Calculated properties

According to r2SCAN+rVV10, HgBi2 (space group P-3m1) has an energy of formation of 0.06 eV per atom.

According to r2SCAN+rVV10, Ag2NbMo2Te6 (space group C2/m) has an energy of formation of -0.21 eV per atom.

At the DFT-r2SCAN level, ordered ScSe0.5S0.5 (space group R-3m) shows an energy of formation of -1.98 eV per atom.

At the r2SCAN+U level, lead bismuth manganese oxide (PbBiMnO4) (space group P2_1) shows an energy of formation of -1.58 eV per atom.

According to DFT-r2SCAN, manganese cobalt arsenide (Mn3Co4As4) (space group R3m) has an energy of formation of -0.14 eV per atom.

According to DFT-r2SCAN, Ti2Nb3Co4CuGe5 (space group R3m) has an energy of formation of -0.51 eV per atom.

According to DFT-r2SCAN, palladium thorium sulfide (Pd2ThS4) (space group I4_1/a) has an energy of formation of -1.23 eV per atom.

At the DFT-r2SCAN level, rhenium technetium aluminum boride (ReTcAlB2) (space group Cmcm) shows an energy of formation of -0.39 eV per atom.